First-principles data

a-Se-S-Ge (24 at.% S and 9 at.% Ge, balance Se)
functional: r2SCAN+rVV10
remark: a learned potential made the glass; this method failed its lab check; its conductivities tend to be low
Allen–Feldman thermal conductivity κAF at 300 K: 0.123 W/(m K)
α(300 K): 0.0959 mm²/s